Crystal; Case; Functional; Average Born effective charge of Mg [e]; Average Born effective charge of Zr [e]; Average Born effective charge of Hf [e]; Average Born effective charge of O [e]
polar orthorhombic (Pca21) Hf0.25Zr0.75O2 with Mg on 3.12% of the cation sites and compensating vacancies on 1.56% of the O sites; stress-free, one quasi-random Zr24Hf7MgO63 cell; r2SCAN+rVV10; 2.27; 5.31; 5.25; -2.64